Sr2Mg4Pt2SnPb in Amm2 by r2SCAN meta-GGA -> density of states within about 0.4 eV of the Fermi energy 0.510 states/eV per atom, highest Gamma-point phonon wavenumber of the calculated cell 265.2 1/cm, mixing enthalpy with respect to I4mm SrMg2PtSn and I4mm SrMg2PtPb 1.678 meV/atom
Li2SrSnTeSe3 in Cm by r2SCAN meta-GGA -> conduction-band effective mass 0.45 m₀